First-principles data

Calculations on F2 I1 K1 [P6₃/mmc] with r2SCAN yield a lowest optical-branch frequency at the BZ center (negative for an imaginary mode) of -33.46 cm-1.
With PBEsol, we obtain for Ag2CdGeSe2Te2 [C2] (+1% uniaxial strain along [010], other dimensions held) a lowest optical-branch frequency at the BZ center (negative for an imaginary mode) of 28.80 cm-1.
Calculations on Ba1 Cu1 Se3 Y1 [Cmcm] with r2SCAN yield a lowest optical-branch frequency at the BZ center (negative for an imaginary mode) of 49.84 cm-1.
Calculations on As1 Ga3 In1 Sb3 [Cm] (under 1.5 GPa pressure) with PBEsol yield a lowest optical-branch frequency at the BZ center (negative for an imaginary mode) of 38.16 cm-1.
With PBEsol, we obtain for ZrMnPt [P4/nmm] (remark: not the ground state) a lowest optical-branch frequency at the BZ center (negative for an imaginary mode) of 73.21 cm-1.
With PBEsol, we obtain for Cd2Mg2S3Se [Pmm2] (at 2 GPa) a lowest optical-branch frequency at the BZ center (negative for an imaginary mode) of 40.91 cm-1, an average high-frequency dielectric constant of 5.292 and a n∞ (orientational average) of 2.300.
Calculations on Au2 Ba1 P4 [Fddd] with r2SCAN yield a lowest optical-branch frequency at the BZ center (negative for an imaginary mode) of 21.22 cm-1.
With PET-OMat-S (machine-learned potential), we obtain for H6 Ir1 Y1 [R3̄m] a lowest optical-branch frequency at the BZ center (negative for an imaginary mode) of -59.99 cm-1.
With r2SCAN, we obtain for Co3 Ge1 In2 [Cmmm] a lowest optical-branch frequency at the BZ center (negative for an imaginary mode) of 77.17 cm-1.
Calculations on MnRh2Al3 [P4/mmm] (+1% biaxial strain in the (110) plane) with PBEsol yield a lowest optical-branch frequency at the BZ center (negative for an imaginary mode) of 117.2 cm-1.
With PBEsol, we obtain for cubic strontium fluoride (shear strain of +4.5% between the [001] and [110] directions) a lowest optical-branch frequency at the BZ center (negative for an imaginary mode) of 199.7 cm-1, a direction-averaged lattice contribution to the thermal conductivity at 300 K of 7.427 W/m-K and an average κL at 300 K (isotopically pure) of 7.438 W/m-K. Experiment gives unstrained SrF2 (Fm-3m) a thermal conductivity of 0.1 W/(cm K).
With PET-MAD-S 1.6 (machine-learned potential), we obtain for NaBiTe2 [R-3m] a lowest optical-branch frequency at the BZ center (negative for an imaginary mode) of 61.47 cm-1.
Calculations on alpha-TiPt (shear strain of +2.25% between the [100] and [010] directions) with BEEF-vdW yield a lowest optical-branch frequency at the BZ center (negative for an imaginary mode) of 64.80 cm-1.
With optPBE-vdW, we obtain for Al2 Cu1 Ti3 [P4/mmm] a lowest optical-branch frequency at the BZ center (negative for an imaginary mode) of 115.3 cm-1.
Calculations on C1 Pb1 Si1 [Imm2] with r2SCAN yield a lowest optical-branch frequency at the BZ center (negative for an imaginary mode) of 54.09 cm-1.
With HSE06, we obtain for Mn1 Sn1 Tl1 [I4mm] (remark: doubtful: it relaxed to a cell whose proportions differ from the given one's by over 8%) a lowest optical-branch frequency at the BZ center (negative for an imaginary mode) of 33.22 cm-1.